First-principles data

| Crystal | Symmetry | System | Method | z − z(unrelaxed step edge) [Å] | Signed horizontal distance from the ideal, unrelaxed step edge (downhill positive) [Å] | Minimum N-Mo distance [Å] |
|---|---|---|---|---|---|---|
| molybdenum (Mo) | Im-3m, No. 229 | N adatom on the (110) surface, unreconstructed, with the step along [1-11], on the vicinal (5 4 -1) surface with terraces 11.5 Å wide, one N per 8.1 Å of step, with N at the step, bonded to 2 Mo of the step's edge and 1 Mo of the terrace | GGA-PBEsol | 0.97 | -0.83 | 1.96 |